First-principles data

TiNbSi2As2 (space group P4mm, No. 99), neutral Nb_{Ti}, simulation box of 24 atoms by HISS -> density of states within about 0.4 eV of the Fermi energy 0.215 states/eV per atom
Sr5Bi2O2 (space group P4/mmm) by PBEsol+D3 -> calculated widest band gap in the vicinity of the Fermi level 0.590 eV, calculated electronic gap between occupied and empty levels 0.590 eV